DFT results

rhombohedral RbAg₂YCl₆ [R3̄] was studied in hybrid DFT (HSE06), where its lowest optical-branch frequency at the BZ center (negative for an imaginary mode) equals 28.15 cm-1. Nb2IrPt5 [I4/mmm] was studied in hybrid DFT (HSE06), where its V/N equals 15 A^3/atom.